At the LDA level, ordered Ba0.5Ca0.5Y2O4 [F-43m, #216] (remark: doubtful: it includes the strain energy of another functional's geometry) shows a formation energy referenced to the Fd-3m phases of BaY2O4 and CaY2O4 of 10.43 meV atom⁻¹.